Calculated properties

AgInSn2 (space group #187) / PBEsol / formation energy: 0.05 eV per atom
K2ZrWO6 (space group #123) / PBE (remark: doubtful: it includes the strain energy of another functional's geometry) / formation energy: -2.47 eV per atom